DFT results

Compound & Space group & Functional & Result & experiment \\
\hline
Ba$_3$SnI$_2$ & C2/m, no. 12 & HSE & calculated direct band gap 0.55 eV & - \\
LiAuCl$_2$ & Ibam, no. 72 & HSE & calculated direct band gap 3.48 eV & - \\
Li$_{11}$Sr$_2$N$_5$ & Cmmm, no. 65 & HSE & calculated direct band gap 2.09 eV & - \\
CsLiTe & P4/nmm & r²SCANh & calculated direct band gap 3.23 eV; ρ 4.18 g/cm³ & - \\
MgAs$_4$ & P4$_1$2$_1$2, no. 92 & HSE & calculated direct band gap 1.50 eV & - \\
Bi$_2$VO$_5$ & I4mm, no. 107 & r²SCAN+rVV10 & calculated direct band gap 1.20 eV & - \\
LiMgF$_3$ & Imm2, no. 44 & HSE & calculated direct band gap 9.55 eV & - \\
CsLuO$_2$ & R3m, no. 160 & r²SCANh & calculated direct band gap 4.51 eV; ρ 7.98 g/cm³; E$_{hull}$ (compound itself excluded from the hull) 28 meV atom⁻¹ & CsLuO2 (phase not stated): density = 7.8 g/cm³ \\
Cu$_2$PdCl$_4$ & C2/m, no. 12 & HSEsol & calculated direct band gap 1.71 eV; ρ 4.31 g/cm³; E$_{hull}$ (compound itself excluded from the hull) 17 meV atom⁻¹ & - \\
magnesium fluorozirconate & P4$_2$/m, no. 84 & HSE & calculated direct band gap 8.60 eV & - \\
RbTlSe$_2$ & R$\bar{3}$m, no. 166 & HSE & calculated direct band gap 1.05 eV & - \\
CrO$_2$Cl$_2$ & P2$_1$, no. 4 & HSE & calculated direct band gap 3.50 eV & - \\
lead difluoride & I4/mmm, no. 139 & r²SCANh & calculated direct band gap 4.36 eV; ρ 9.32 g/cm³; E$_{hull}$ (compound itself excluded from the hull) 219 meV atom⁻¹ & PbF2 (CaF2 type, Fm-3m): band gap = 5.0 eV (approximate); PbF2 (phase not stated): density = 8.24 g/cm³ (298 K) \\
CaLu$_2$HfO$_6$ & Pmn2$_1$, no. 31 & HSE & calculated direct band gap 4.78 eV & - \\
TlVMo$_3$S$_8$ & R$\bar{3}$m, no. 166 & HSE & calculated direct band gap 1.84 eV & - \\
LiUOsO$_6$ & P312, no. 149 & r²SCAN & calculated direct band gap 0.95 eV & - \\